DFT results

Cu2Co2MoZr3 (No. 99) | r2SCAN | formation enthalpy: 0.06 eV/atom
AlLiRb2H6 (No. 225) | MACE-MPA-0 (machine-learned potential) | formation enthalpy: -0.30 eV/atom
Mo2Ru3 (P3m1) | PET-OMAD-S (machine-learned potential) | formation enthalpy: 0.09 eV/atom
P2O2Te (I4/mmm) | PBEsol | formation enthalpy: -0.28 eV/atom